First-principles data

Compound & Space group & System & Functional & Remark & Maximum zone-center phonon frequency (no LO-TO splitting) [1/cm] \\
\hline
Mg$_2$GeSiN$_4$ & Pc & at 5 GPa & PBEsol & without LO-TO splitting & 900 \\
magnesium telluride MgTe & P6$_3$mc & - & MACE-MPA-0+D3(BJ) (machine-learned potential) & without LO-TO splitting & 265 \\
Ca$_3$AsBi & Pm$\bar{3}$m & - & PBEsol & without LO-TO splitting & 308 \\
Ga2TeSe & R3m & +1% biaxial strain in the (0001) plane & LDA & without LO-TO splitting & 298 \\
hexagonal Rb$_3$Sb & P6$_3$/mmc & -1.5% uniaxial strain along [1-100] & PBEsol & without LO-TO splitting & 96 \\
Al$_2$NP & P3m1 & at 5 GPa & PBE & without LO-TO splitting & 736 \\
InScN2 & C2/m & - & PET-OMat-S (machine-learned potential) & without LO-TO splitting & 565 \\
AlZrCN & P4/mmm & +1.5% biaxial strain in the (001) plane, other dimensions held & PBEsol & without LO-TO splitting & 601 \\